Simulation summary

1. bare Ir(111) substrate, ordered monolayer of the phosphonic acid C6H6F9O3P (R-PO(OH)2 → RPO3H* + ½ H2, R = 1H,1H,2H,2H-perfluorohexyl): BEEF-vdW on rev-vdW-DF2 geometries (remark: this kind of calculation missed its lab check) most stable coverage by energy per molecule (among 2.24, 2.62 and 3.14) 3.14 molecules/nm²
2. bare Rh(111) substrate, ordered monolayer of the phosphonic acid C6H7O3P (R-PO(OH)2 → RPO3H* + ½ H2, R = phenyl): r2SCAN+rVV10 on rev-vdW-DF2 geometries (remark: this kind of calculation missed its lab check) most stable coverage by energy per molecule (among 3.22, 4.02 and 4.6) 4.02 molecules/nm²